First-principles data

[OFR2] WN (space group Pm-3m): density of states within about 0.2 eV of the Fermi energy = 0.281 states/eV per atom
[HSE06] PdIn2SnBi (space group P3m1): density of states within about 0.2 eV of the Fermi energy = 0.423 states/eV per atom
[r²SCAN+rVV10] AlNiTa4 (space group I422, tetragonal): density of states within about 0.2 eV of the Fermi energy = 0.896 states/eV per atom
[r2SCAN] Ca2IrZn6 (space group P-3m1, trigonal) (remark: doubtful): density of states within about 0.2 eV of the Fermi energy = 0.315 states/eV per atom
[r2SCAN] Mo2TaZr (space group Fm-3m, cubic): density of states within about 0.2 eV of the Fermi energy = 1.146 states/eV per atom, mean carrier speed at the Fermi energy = 5.326 10⁵ m/s, shear modulus (VRH average) = 42.97 GPa, Young's modulus E in the Hill approximation = 120.1 GPa, C11 = 292.9 GPa, C12 = 147.4 GPa
[r2SCAN] Au2Hf (space group P6/mmm, hexagonal), in the unit cell of HfCu2: density of states within about 0.2 eV of the Fermi energy = 0.440 states/eV per atom, mean carrier speed at the Fermi energy = 6.186 10⁵ m/s
[optB86b-vdW] CuHfInNi (space group F-43m, cubic), under biaxial strain of -2% in the (001) plane: density of states within about 0.2 eV of the Fermi energy = 0.426 states/eV per atom, mean carrier speed at the Fermi energy = 4.268 10⁵ m/s, strain energy = 4.978 meV per atom, average of the two in-plane principal stresses (tension taken as positive) = -2.766 GPa
[LAK] B2 CuPd: density of states within about 0.2 eV of the Fermi energy = 0.668 states/eV per atom, mean carrier speed at the Fermi energy = 3.806 10⁵ m/s